Calculations on hexagonal SnCuHf (P63/mmc, hexagonal) with OFR2 (remark: doubtful: it includes the strain energy of another functional's geometry) yield an energy relative to the P63mc structure of 14.50 meV/atom.

Calculations on hexagonal Te2Se (P63mc, hexagonal) (Cmc2₁ starting structure) with B3LYP (remark: doubtful: it includes the strain energy of another functional's geometry) yield an energy relative to the P63mc structure of 0.08 meV/atom.

With MACE-MPA-0 (machine-learned potential), we obtain for 3C-SiC an energy relative to the P63mc structure of -1.26 meV/atom.

Calculations on cubic WN (F-43m, cubic) with LAK (remark: doubtful: it includes the strain energy of another functional's geometry) yield an energy relative to the P63mc structure of 413.1 meV/atom.